| formula | space group | case | theory | remark | result |
|---|---|---|---|---|---|
| the reaction Cu(Cp)* + O* → Cu(cyclo[CCHCHCHCH])* + OH* on Cu(111) | - | - | rev-vdW-DF2 | this method puts whole depositions too far uphill; an adsorbate's ring lies on the surface, and has nearly left its metal | ΔE of reaction with adsorbates at infinite separation 0.16 eV |
| 4H-SiC(0001) with each outermost Si capped by one OH | - | surface O atom (bonded to Si, and to Ti of the adsorbate; level with the adsorbate-free surface's top heavy atom) beside the adsorbed product of the step O-H* + Ti(NMe2)4 → O-Ti(NMe2)3* + HNMe2, adsorption density 1.02 nm⁻² | r2SCAN ΔSCF on r2SCAN+rVV10 geometries | its lab check passed, but had no case like this; an idealized termination; the product may have lower forms | binding energy E<sub>b</sub> of the oxygen 1s level with respect to the vacuum level of the surface without adsorbates (calibrated to one measured line) 535.08 eV |
| the second transition state in the aqueous cleavage of the Sn-O bond of Sn(CH3)(OH)2-OSn(OH)2CH3 (a cluster model of a tin-oxo resist) by HBr | - | 3 further explicit waters, etchant at 1 mol/L, its parts already together, a path on which the metal first binds the new group; at this point: Sn-O breaks | ωB97M-V/SMD//B3LYP-D4 | - | Wiberg bond index of the Sn–O bond to the leaving group 0.06; intrinsic atomic orbital (IAO) charge on the Sn center 1.67 e; partial charge on the leaving oxygen from intrinsic atomic orbital analysis -0.91 e |
| AlFI<sub>2</sub> on the Al-terminated (110) surface of D0₂₃ ZrAl<sub>3</sub> | - | - | r2SCAN+rVV10//rev-vdW-DF2 | the same calculation in rev-vdW-DF2 missed its lab check on binding energies | harmonic free energy of adsorption at 10 Pa and 200 °C -1.40 eV; harmonic free energy of adsorption at 10 Pa and 300 °C -1.13 eV; harmonic free energy of adsorption at 10 Pa and 400 °C -0.86 eV |
| first intermediate on the water route, promoted by NH<sub>3</sub>, for aqueous cleavage of the Si–Ge bond of Si(GeH<sub>3</sub>)<sub>3</sub>–GeH<sub>3</sub> (cluster model of SiGe) | - | 3 further explicit waters, etchant at 1 mol/L, associative path; at this point: adduct | B3LYP-D4/C-PCM | - | Si(central)–Ge(leaving) bond length 2.396 Å; d(Si–O) of the new bond 1.856 Å; angle between the newly bound group and the leaving group at the reaction center 91 ° |
| ZnGaInO<sub>4</sub> | P2/m | W-Zn pair (WIn–ZnGa), Ga and Zn ordered in rows, charge +1, spin 1/2, on the In site with 6 O at a mean 2.19 Å, about C1 symmetry, nucleus: Ga with 5 O at 1.86 to 2.12 Å, 3.64 Å from the atom with the most spin | PBEsol on HSE06 geometries | - | C<sub>Q</sub>(⁶⁹Ga) 16.5 MHz; site spin magnetisation (Voronoi-cell integration) 0.002 electrons |
| OH-terminated α-cristobalite SiO<sub>2</sub>(101) with 4.9 OH nm⁻² as single silanols | - | reaction O-W(NtBu)2(NMe2)* + H2O → O-W(NtBu)(NHtBu)(NMe2)(OH)* (addition across a double bond; following O-H* + W(NtBu)2(NMe2)2 → O-W(NtBu)2(NMe2)* + HNMe2; the grafted W is bonded to one O of the surface), A<sub>cell</sub> = 1.63 nm² | transition-state theory on HSE06-D3(BJ)//r2SCAN+rVV10 | not checked against measurements | log10 surface reaction rate constant (s⁻¹, from the adsorbed state, 300 °C) 7.5; log10 surface reaction rate constant (s⁻¹, from the adsorbed state, 400 °C) 8.2 |
| Hf/o-ZrO<sub>2</sub>/Hf stack in short circuit ((001)-oriented Pca2_1 film, (0001)-oriented metal) | - | 8 cation monolayers, misfit taken up by straining the hcp Hf, atomically abrupt interfaces, no domain walls, polarization referred to the cubic fluorite structure | r2SCAN+rVV10 | not checked against measurements | out-of-plane electric field in the film (negative when opposite to the polarization) -0.8 MV/cm |
| near-interface potassium interstitial in SiO<sub>2</sub>/Si(001) model 2 | - | 0.4 Å into the amorphous SiO2 from interface 1, bonded to 6 O at charge +1 | TASK | one site in one model; shallow levels aren't counted | most stable charge state over the full Si bandgap 1 e |
| (0001) surface of β-Si<sub>3</sub>N<sub>4</sub> covered with NH<sub>2</sub> (6.0 nm⁻²) and NH (6.0 nm⁻²) | - | reaction Ga-N-H* + SiH2Cl2 → Ga-N-SiH2Cl* + HCl (next cycle's ligand exchange; following N-H* + GaMe3 → N-GaMe2* + CH4 and then N-GaMe2* + NH3 → N-GaMe(NH2)* + CH4 and then N-GaMe(NH2)* + NH3 → N-Ga(NH2)2* + CH4; the grafted Ga is bonded to one N and one NH2 of the surface), A<sub>cell</sub> = 1.50 nm² | rev-vdW-DF2//r2SCAN+rVV10 | r2SCAN+rVV10 missed its lab check on barriers; a higher saddle may lie on the way | transition-state energy above the adsorbed reactants 1.06 eV; relative energy of the TS (separated reactants = 0) -0.27 eV; E<sub>b</sub>,rev from an intermediate state 1.01 eV; overall activation energy (maximum energy increase from any state to any later state, including desorption) 1.26 eV |
| Si(100)-(2×1), with one OH and one H on each dimer, and every OH on the same side of the row, then modified (OH replaced by F: 3.4 per nm²) | - | recoil ejection of SiF from the surface, kick along the outward normal to the group SiF as a whole, which has 3 Si-Si bonds to the surface and whose Si lies 1.51 Å below the highest atom, 1.18 nm² cell at 0 K | DFT (r2SCAN) | - | ⟨d(Si-Si)⟩ to the surface before the kick 2.37 Å; intra-group Si-F bond length in the unkicked structure 1.62 Å; net charge of the group from Bader analysis before the impulse -0.08 e |
| gaseous SeHF | - | name: fluorohydridoselenium | binary-encounter-Bethe (BEB) theory on G0W0 levels//ωB97X-D3(BJ) | not checked against measurements | total EI cross section (70 eV) 5.42 Å²; total EI cross section (100 eV) 5.34 Å²; total EI cross section (200 eV) 4.35 Å²; total EI cross section (500 eV) 2.61 Å²; total EI cross section (1000 eV) 1.60 Å² |
| the reactant complex of the gas-phase protolysis BCl(OH)2 + H2O → B(OH)3 + HCl | - | singlet | ωB97X-D3(BJ) | - | entropy relative to the separated reactants at 298 K and 1 bar -111.3 J/(mol K); Σq_Hirshfeld (atoms of reactant 1) -0.09 e |
| hydroxylated monoclinic ZrO<sub>2</sub>(-111), with 4.5 bridging OH per nm² | - | reaction O-H* + AlMe2(OiPr) → O-AlMe(OiPr)* + CH4 (first ligand exchange), A<sub>cell</sub> = 1.33 nm² | transition-state theory on r2SCAN+rVV10 | this method missed its lab check on barriers | log10 surface reaction rate constant (s⁻¹, from the adsorbed state, 100 °C) 5.7; log10 surface reaction rate constant (s⁻¹, from the adsorbed state, 200 °C) 7.3; log10 surface reaction rate constant (s⁻¹, from the adsorbed state, 300 °C) 8.3; log10 surface reaction rate constant (s⁻¹, from the adsorbed state, 400 °C) 9.1 |
| thermal ALD of ZrSi2 on Si-terminated ZrSi2(021) (axes c < a < b) from Zr(CH3)2Cp2, then Si3H8 | - | doses: 10 Pa for 2 s then 100 Pa for 10 s, with 5 s purges | a mean-field microkinetic model on rev-vdW-DF2 (worse than guessing on published processes) | this model missed its lab check; the model has no sink for the precursor's carbon, so any that stays limits growth; no growth of ZrSi2, with solid SiC favoured; that may be false, as this functional puts deposition too far uphill | net Si GPC at 400 °C 0.0061 atoms/nm²; net Zr GPC at 400 °C 0.00 atoms/nm² |
| Al<sub>2</sub>O<sub>3</sub> on InGaZnO<sub>4</sub> (both amorphous) | - | Zn atom (bonded to 3 O at 1.83 to 2.08 Å and 1 N at 2.02 Å; bonded to the added N; 0.2 Å into the amorphous InGaZnO4 from the interface) at N on O's site with added H (charge 0; 0.7 Å into the amorphous InGaZnO4 from the interface) in a stack | r2SCAN ΔSCF on HSE06 geometries | atoms' shifts narrowly missed their lab check; one small model of the interface; includes a wider rearrangement of the stack | defect-induced shift in the Zn 2p binding energy of the same atom 0.46 eV |
| Ru(0001) (clean surface) | - | Cl atom (bonded to P) of intact adsorbed PCl3, adsorption density 0.99 nm⁻² | PBEsol ΔSCF on r2SCAN+rVV10 geometries | not checked against measurements; at best metastable, as a reacted form is lower | BE(Cl 2p3/2) + Φ(adsorbate-free surface) − BE(Cl 2p3/2, Cl bonded to P in PCl<sub>3</sub> gas) -2.17 eV |
| amorphous oxide of Ga and Zn in the atomic ratio 2:1 | - | Ga atom (bonded to 5 O; 3.58 Å from the defect) at an O vacancy (charge +2; the missing O was bonded to 2 Ga and 1 Zn; nearest metals Zn at 1.9 Å, Ga at 1.9 Å, Ga at 3.0 Å, Zn at 3.3 Å and Ga at 3.5 Å) | DFT (r2SCAN) | such values missed their lab check; a learned potential made the glass | ⁷¹Ga quadrupole coupling constant (C_Q) 14.3 MHz; electric-field-gradient (EFG) asymmetry η 0.48 |
| HfF<sub>4</sub>(100) surface | - | ligand transfer F* + WCl6 → Cl* + WFCl5, which hands Cl to a top Hf atom (originally bonded to 6 F), 1.52 nm² slab cell | rev-vdW-DF2//r2SCAN+rVV10 | not checked against measurements | energy of the most strongly bound state found relative to the separated reactants -0.70 eV; ΔE<sub>rxn</sub> from the most strongly bound state found to the separated products 0.75 eV |
| amorphous Ga2O3 | - | H atom (of a hydroxyl; nearest O at 1.021 and 1.52 Å; its O has Ga at 1.85 Å (which has 4 O), Ga at 1.93 Å (5 O)) at interstitial H (charge +1; as a hydroxyl; nearest metals Ga at 2.3 Å, Ga at 2.3 Å, Ga at 2.5 Å, Ga at 2.5 Å and Ga at 3.1 Å) | HSE06 on r2SCAN geometries | such values missed their lab check, which had only other elements; a learned potential made the glass | nuclear quadrupole coupling constant C_Q of ²H 0.142 MHz; electric-field-gradient (EFG) asymmetry η 0.11 |
| unmodified tungsten (110) | - | ordered monolayer of the carboxylic acid C9H18O2 (R-COOH → RCOO* + ½ H2, R = octyl), 4.72 molecules/nm², 1 per cell | optB88-vdW on rev-vdW-DF2 geometries | this kind of calculation missed its lab check; such changes were mostly too negative; noisy by about 0.05 eV; a carboxylate has bent over, and binds through its carbon too | WF shift vs. uncoated substrate -1.09 eV |
| CoSi | P2<sub>1</sub>3 | unsupported (100) film with a thickness of 1.1 nm, made, 20-atomic-layer slab, both sides Co/Si-terminated and cleaved 0.87 Å above the next Co/Si plane, top side covered by an ordered Cl overlayer (5.2 atoms nm⁻²), at 300 K, current parallel to the more conductive in-plane <100> axis | PBEsol + non-self-consistent spin-orbit coupling on rescaled r2SCAN geometries | not checked against measurements; functionals differ widely on its moments | Sharvin conductance per unit width with E<sub>F</sub> shifted by -0.2 eV 4.96 G₀/nm; Sharvin conductance per unit width with E<sub>F</sub> shifted by -0.1 eV 3.85 G₀/nm; Sharvin conductance per unit width with E<sub>F</sub> shifted by +0.1 eV 4.19 G₀/nm; Sharvin conductance per unit width with E<sub>F</sub> shifted by +0.2 eV 3.41 G₀/nm |
| dissociation of adsorbed HI into adsorbed H and I on Ir(111) with 2.9 preadsorbed PF<sub>3</sub> per nm² | - | slab cell with a surface area of 1.03 nm² | harmonic transition-state theory on RPBE//rev-vdW-DF2 | any barrier to entering the layer is left out; the saddle is mainly another motion than the bond's breaking | log₁₀ of the reaction probability per gas-surface collision at 300 °C, without blocking by the layer -3.3 |
| NbSi2 | P6222 | La migration by the vacancy mechanism, on Si's site, paired with a vacancy of Si | RPBE on r2SCAN geometries | the same calculation in r2SCAN missed its lab check | activation energy of diffusion at a fixed vacancy concentration -0.15 eV |
| monoclinic HfO2 | P21/c | Lu on Hf's site next to Si on Hf's site, charge 0, spin 1/2, about C1 symmetry, nucleus: O with 3 Hf at 2.11 to 2.16 Å and 1 O at 2.12 Å, with the most spin | r2SCAN on HSE06 geometries | a lower, rearranged state exists; in a test radical the isotropic part was over 25% off the all-electron value | isotropic hyperfine parameter a for ¹⁷O -97.1 MHz; anisotropic part b of the ¹⁷O hyperfine interaction (A∥ = a<sub>iso</sub> + 2b) -77.4 MHz |
| clean InN(11-20) surface | - | reaction N2H4(g) → N2H3* + H* (dissociative adsorption; N2H3 goes to the In atom and H to the N atom) at two bonded surface atoms (bare In and bare N), in-plane supercell area 1.40 nm² | HSE06-D3(BJ)//r2SCAN+rVV10 | not checked against measurements | reactant adsorption energy (negative if bound) -1.99 eV; reaction energy from separated reactants to product -1.27 eV; ΔE<sub>rxn</sub> from the separated reactants to the product, at the most favourable site found -2.13 eV |
| Al<sub>3</sub>Nb | I4/mmm | D0₂₂ structure, uniform hydrostatic tensile loading | DFT (r2SCAN) | not checked against measurements | ideal strength under isotropic triaxial tension (first maximum of the Cauchy stress) 23.4 GPa; mean linear engineering strain corresponding to the ideal strength 16 %; ideal-strength-to-triaxial-modulus ratio σ<sub>id</sub>/(3B) 0.057 |
| Sc(Me-amd)Cp2 adsorbed on Al/Sc-terminated Al3Sc(111) precovered with 15.3 Al per nm² | - | 2.03 nm² cell, Me-amd: N,N'-dimethylacetamidinate | rev-vdW-DF2 | the surface itself rearranges; the layer rearranges into a higher form than its reference, and a lower one may exist | shortest interfacial C–Al bond, adsorbate C to surface Al 2.23 Å; maximum Sc-N bond length within the adsorbate 2.16 Å; maximum C-N bond length within the adsorbate 1.45 Å; maximum Sc-C bond length within the adsorbate 2.60 Å; largest C-C bond length inside the adsorbate 1.50 Å |
| ordered ZnSe<sub>0.25</sub>S<sub>0.75</sub> | P-43m | Co interstitial defect (Co<sub>i</sub>), ordered alloy | r2SCAN with HSE06 band edges | a lower state may be missing | highest stable charge q 2 e; lowest stable charge state 0.00 e |
| O substituting for N at the Σ3 (111)[1-10] symmetric tilt grain boundary in rock-salt TiN | - | one solute atom per 0.70 nm² | DFT (PBEsol) | not checked against measurements; the fracture surfaces are metastable | change in ideal work of separation per segregant atom, Rice-Wang thermodynamic model, segregant at its most favourable site on either fracture surface (negative if embrittling) -2.37 eV |
| MgO | Fm-3m | B-Na pair (BMg–NaMg), charge +1, spin 1/2, about C1 symmetry, nucleus: Mg with 6 O at 2.02 to 2.15 Å, 2.02 Å from the atom with the most spin | hybrid DFT (HSE06) | the isotropic part lacks core polarization | ²⁵Mg HFC principal component A<sub>ii</sub> (smallest in magnitude) 2.85 MHz; ²⁵Mg HFC principal component A<sub>ii</sub> (middle in magnitude) 4.03 MHz; ²⁵Mg HFC principal component A<sub>ii</sub> (largest in magnitude) 4.10 MHz |
| amorphous oxide of In and Ga in the atomic ratio 1:5 | - | O atom (bonded to 1 In and 2 Ga at 1.88 to 2.16 Å), non-defective cell, melt-quench realization 3 | LAK on r2SCAN geometries | such values missed their lab check; a learned potential made the glass | ¹⁷O quadrupolar coupling constant C_Q 6.20 MHz |